Zr(NEtMe)4 adsorbed on Mo(110), with half a layer of O in threefold hollows (2×1), coverage 0.55 per nm², intact; vdW-DF2 (remark: not checked against measurements; at best metastable, as a reacted form is lower in r2SCAN+rVV10); Ead (negative values indicate attraction to the surface) -1.52 eV
AlMe2Cl adsorbed on Si(100)-(2×1), with one Br on each dimer atom, coverage 0.85 per nm², intact; ωB97M-V//r2SCAN+rVV10 (remark: not checked against measurements; counts from the monomer, though the vapour can be largely dimers; at best metastable, as a reacted form is lower in r2SCAN+rVV10); Ead (negative values indicate attraction to the surface) -0.49 eV